Within DFT-PBE, trigonal ordered CuGa₀.₅Al₀.₅O₂ in No. 164 is found to have a formation energy from the elements of -1.7 eV atom⁻¹.
Within PET-OMAD-S (machine-learned potential), cubic PdSi in No. 225 is found to have a formation energy from the elements of -0.2 eV atom⁻¹. As measured, PdSi (Pnma) has a formation enthalpy of -54 kJ/mol.
trigonal Bi₅SbS₆ in No. 156 was studied in PBE+D3(BJ), where its formation energy from the elements equals -0.4 eV atom⁻¹.
trigonal ordered Ta₀.₇₅Nb₀.₂₅Ni₂ in No. 156 was studied in DFT-PBEsol, where its formation energy from the elements equals -0.2 eV atom⁻¹.
Ga2PAs in Ima2 was studied in DFT-PBEsol, where its formation energy from the elements equals -0.4 eV atom⁻¹.
Within vdW-DF-C09, rhombohedral Pb₇C₃Ge₄ in No. 160 is found to have a formation energy from the elements of 0.9 eV atom⁻¹.
Rb3HI2 in P4/mmm was studied in PET-OMat-S+D3(BJ) (machine-learned potential), where its formation energy from the elements equals -1.1 eV atom⁻¹.
Within DFT-PBEsol, trigonal TiTa₂V₅C₄ in No. 156 is found to have a formation energy from the elements of -0.5 eV atom⁻¹.
tetragonal V₂Se₈I in No. 97 was studied in DFT-PBE, where its formation energy from the elements equals -0.5 eV atom⁻¹.
rhombohedral ordered Hg₀.₅Mg₀.₅Se in No. 160 was studied in DFT (r2SCAN), where its formation energy from the elements equals -0.8 eV atom⁻¹.
hexagonal Hf₉V₃WAs in No. 194 was studied in DFT-PBE, where its formation energy from the elements equals -0.2 eV atom⁻¹.
zinc blende Si₀.₅Ge₀.₅ was studied in DFT-PBE, where its formation energy from the elements equals 0.0 eV atom⁻¹.
Within DFT-PBEsol, trigonal Cd₃O₂S in No. 164 is found to have a formation energy from the elements of -0.8 eV atom⁻¹.
2H-CuAlO₂ was studied in revTPSS (remark: doubtful: it includes the strain energy of another functional's geometry), where its formation energy from the elements equals -2.1 eV atom⁻¹.
GaAlO3 in Cm was studied in PW91, where its formation energy from the elements equals -2.4 eV atom⁻¹.
InGaSb2 in P3m1 was studied in DFT-PBEsol, where its formation energy from the elements equals -0.1 eV atom⁻¹.
Within RPBE, Cr2PCl in R3m (remark: doubtful: it includes the strain energy of another functional's geometry) is found to have a formation energy from the elements of 0.0 eV atom⁻¹.
rhombohedral VBGe₂ in No. 160 was studied in PET-MAD-S 1.6 (machine-learned potential), where its formation energy from the elements equals 0.3 eV atom⁻¹.
ZnCdO2 in P4/mmm was studied in DFT-PBE, where its formation energy from the elements equals -1.1 eV atom⁻¹.
Within DFT-PBEsol, orthorhombic CoFe in No. 65 is found to have a formation energy from the elements of 0.0 eV atom⁻¹.
Within r²SCAN+D3(BJ)-ATM, monoclinic ordered TaReS₂.₅Te₁.₅ in No. 8 (remark: doubtful: it includes the strain energy of another functional's geometry) is found to have a formation energy from the elements of -0.7 eV atom⁻¹.
Within r²SCAN+rVV10, SnO in Cmce is found to have a formation energy from the elements of -1.3 eV atom⁻¹. Experimentally, SnO (romarchite, P4/nmm) has a formation enthalpy of -285.8 kJ/mol.
TaReS2Se2 in P3m1 was studied in SCAN (remark: doubtful: it includes the strain energy of another functional's geometry), where its formation energy from the elements equals -0.6 eV atom⁻¹.
orthorhombic ordered KTa₀.₅Nb₀.₅O₃ in No. 38 was studied in DFT (LDA), where its formation energy from the elements equals -2.7 eV atom⁻¹.